First-principles data

## reduced-density amorphous InGaZnO4 (ρ = 4.75 g cm⁻³), Ga atom (bonded to 4 O; 3.25 Å from the defect) at an O vacancy holding one H (charge +1; as H on metal; the missing O was bonded to 3 In; nearest metals In at 2.0 Å, In at 2.2 Å, In at 2.3 Å, Ga at 3.2 Å and Zn at 3.6 Å)
LAK on r2SCAN geometries results
remark: such values missed their lab check; a learned potential made the glass
⁷¹Ga C_Q: 17.8 MHz